DFT results

With GGA-PBEsol, we obtain for Mg2Ru2Y (space group I4/mmm) a mean density of states in a window of roughly ±0.2 eV centred on EF of 1.157 states/eV per atom, a degree of spin polarisation around EF of -36.89 %, a Hill shear modulus of 13.10 GPa, an aggregate Young's modulus Y (VRH) of 37.43 GPa, a stiffness matrix element C11 of 91.18 GPa and a stiffness matrix element C12 of 88.27 GPa.

With r2SCAN+D3(BJ), we obtain for As4Se7 (space group P-1) a mean density of states in a window of roughly ±0.4 eV centred on EF of 0.248 states/eV per atom.

Calculations on wolframite-type O4ScTa (biaxially strained by +1.5% in the (010) plane, cell otherwise fixed) with GGA-PBEsol yield a lowest optical-branch frequency at the BZ center (negative for an imaginary mode) of 107.6 cm⁻¹.

Calculations on AgLiO4Sr2 (space group P4/mmm) with B3PW91 yield a calculated direct band gap of 2.589 eV.

Calculations on Pt2Si (space group I4/mmm) (+2.4% biaxial strain in the (100) plane) with r2SCAN meta-GGA yield a mean density of states in a window of roughly ±0.2 eV centred on EF of 0.235 states/eV per atom, an average band velocity magnitude at EF of 11.48 10⁵ m/s, an E_strain of 12.49 meV per atom and an average in-plane stress (σxx + σyy)/2 (tensile > 0) of 4.849 GPa.

With HSE06 hybrid DFT, we obtain for AgCs3K2Sb2 (space group R-3m) a lowest optical-branch frequency at the BZ center (negative for an imaginary mode) of 32.98 cm⁻¹.

Calculations on Ga2Ru (space group Fddd) (under an applied pressure of 3 GPa) with GGA-PBEsol yield a mean atomic volume of 14 A^3/atom.

Calculations on GaMgNi2 (space group P4/mmm) (with the lattice vectors of MgPd2Ga) with HISS (remark: doubtful: it relaxed to a cell whose proportions differ from the given one's by over 8%) yield a calculated bandgap of 0.0 eV.